Within DFT-r2SCAN, the N 1s level in B1 zirconium mononitride (reference: TiN, in space group 225) is found to have a binding energy with respect to EF of 397.32 eV, a core-electron binding energy shift (ΔCEBE) of 0.15 eV, an initial-state contribution to the core-level shift of 0.16 eV and a screening correction to the initial-state core-level shift of -0.01 eV. KSmS2 (R-3m) was studied in DFT-HSE06, where its ε_inf equals 4.41, its refr. index equals 2.10, its birefringence magnitude equals 0.251, its R (below Eg) equals 0.126 and its electronic contribution to the polarizability equals 13.5 Å³ per formula unit.